First-principles data

SnGe4Si7 (space group P3m1), As_Si (site 1 of 7), site fraction 1/28 by SOGGA → calculated gap between filled and empty levels 0.000 eV
BiBa2KO (space group P2/m), S_O, site fraction 1/6 by optB88-vdW → calculated widest gap near the Fermi level 0.315 eV, calculated gap between filled and empty levels 0.315 eV